DFT results

| crystal | system | functional | remark | result |
|---|---|---|---|---|
| clean Ru(0001) | reaction Ru(tmm)(CO)3 → Ru(tmm)(CO)2* + CO* (Ru(tmm)(CO)3 = tricarbonyl(trimethylenemethane)ruthenium) at a full inhibitor layer of C6H6 (bound by C6H6 → C6H6*; 2.5 per nm²), 1.57 nm² cell | rev-vdW-DF2//r2SCAN+rVV10 | not checked against measurements; includes a rearrangement of the surface; the inhibitors move aside, over an unknown barrier | reaction energy from the separated reactants to the adsorbed products -2.24 eV |
| amorphous SiO$_2$ with 4.1 OH groups/nm² | Al atom (in AlCl2; bonded to 2 Cl, and to 2 O of the surface) of the adsorbed product of the step O-H* + AlCl3 → O-AlCl2* + HCl, coverage 0.69 per nm² | HSE06 ΔSCF on r2SCAN+rVV10 geometries | not checked against measurements; one small patch, and a learned potential made the glass; the surface is metastable, as it has a lower form; the product may have lower forms | Al 2p3/2 chemical shift referenced to the aluminum atom bonded to 3 Cl in the free AlCl$_3$ molecule -1.84 eV |